DFT results

DFT-PBEsol run on tetragonal MgCu₂GeSe₄ (I-42m, #121) finished: Hill shear modulus = 22.87 GPa, isotropic Young's modulus in the Voigt–Reuss–Hill (VRH) scheme = 61.35 GPa, C11 = 84.36 GPa, C12 = 58.12 GPa, C13 = 54.01 GPa, C33 = 79.49 GPa
DFT-PBEsol run on tetragonal AgCuHgSnSe₄ (I-4, #82) finished: Hill shear modulus = 16.84 GPa, isotropic Young's modulus in the Voigt–Reuss–Hill (VRH) scheme = 46.08 GPa, C11 = 72.52 GPa, C12 = 52.23 GPa, C13 = 51.32 GPa, C33 = 68.13 GPa
PET-OMat-S (machine-learned potential) run on monoclinic YBiO₄ (C2/c, #15) finished: Hill shear modulus = 57.64 GPa, isotropic Young's modulus in the Voigt–Reuss–Hill (VRH) scheme = 149.2 GPa, VRH Poisson's ratio = 0.294, longitudinal wave speed cL in a polycrystal = 5.190 km/s, vt (polycrystal) = 2.803 km/s, Debye temperature from elastic constants = 389.7 K
PET-OMAD-S (machine-learned potential) run on InGa2B2P5 (R3m) finished: Hill shear modulus = 52.00 GPa, isotropic Young's modulus in the Voigt–Reuss–Hill (VRH) scheme = 131.7 GPa, C11 = 151.7 GPa, C12 = 55.10 GPa, C13 = 54.85 GPa, C33 = 225.8 GPa
DFT-PBEsol run on monoclinic BiSbSiO₅ (Cm, #8) finished: Hill shear modulus = 46.88 GPa, isotropic Young's modulus in the Voigt–Reuss–Hill (VRH) scheme = 115.6 GPa, largest normal-mode wavenumber at the simulation cell's Brillouin-zone center = 1022 cm^-1, mixing enthalpy with respect to Cmc21 Bi₂SiO₅ and Cmc21 Sb₂SiO₅ = 2.072 meV atom⁻¹, VRH Poisson's ratio = 0.233, longitudinal wave speed cL in a polycrystal = 4.491 km/s
PET-MAD-S 1.6 (machine-learned potential) run on orthorhombic Li₃PSe₄ (lithium tetraselenophosphate) (Pmn2₁, #31) finished: Hill shear modulus = 11.17 GPa, isotropic Young's modulus in the Voigt–Reuss–Hill (VRH) scheme = 29.62 GPa, VRH Poisson's ratio = 0.326, longitudinal wave speed cL in a polycrystal = 3.617 km/s, vt (polycrystal) = 1.838 km/s, Debye temperature from elastic constants = 215.4 K
DFT-PBEsol run on Zn4IrCu (I4/mmm) finished: Hill shear modulus = 56.24 GPa, isotropic Young's modulus in the Voigt–Reuss–Hill (VRH) scheme = 146.1 GPa, VRH Poisson's ratio = 0.299
PET-OMat-S (machine-learned potential) run on cubic HfZrMoCu (F-43m, #216) finished: Hill shear modulus = 56.40 GPa, isotropic Young's modulus in the Voigt–Reuss–Hill (VRH) scheme = 148.9 GPa, C11 = 198.2 GPa, C12 = 107.6 GPa, C44 = 65.32 GPa, VRH Poisson's ratio = 0.320
PET-MAD-S 1.6 (machine-learned potential) run on trigonal MgGeN₂ (magnesium germanium nitride) (P3m1, #156) finished: Hill shear modulus = 83.37 GPa, isotropic Young's modulus in the Voigt–Reuss–Hill (VRH) scheme = 207.8 GPa, C11 = 260.8 GPa, C12 = 89.37 GPa, C13 = 54.42 GPa, C33 = 311.4 GPa
SevenNet-l3i5 (machine-learned potential) run on tetragonal KBiF₄ (P4/mmm, #123) finished: Hill shear modulus = 26.12 GPa, isotropic Young's modulus in the Voigt–Reuss–Hill (VRH) scheme = 67.33 GPa, C11 = 114.3 GPa, C12 = 40.61 GPa, C13 = 25.16 GPa, C33 = 79.41 GPa
MACE-MPA-0 (machine-learned potential) run on orthorhombic ordered Sr₀.₂₅Ca₀.₇₅S (Cmmm, #65) finished: Hill shear modulus = 36.84 GPa, isotropic Young's modulus in the Voigt–Reuss–Hill (VRH) scheme = 90.50 GPa, VRH Poisson's ratio = 0.228, longitudinal wave speed cL in a polycrystal = 6.067 km/s, vt (polycrystal) = 3.600 km/s, Debye temperature from elastic constants = 408.4 K
PET-MAD-S 1.6 (machine-learned potential) run on tetragonal KNa₂VO₄ (I-42m, #121) finished: Hill shear modulus = 20.23 GPa, isotropic Young's modulus in the Voigt–Reuss–Hill (VRH) scheme = 52.97 GPa, C11 = 107.6 GPa, C12 = 23.79 GPa, C13 = 34.43 GPa, C33 = 46.21 GPa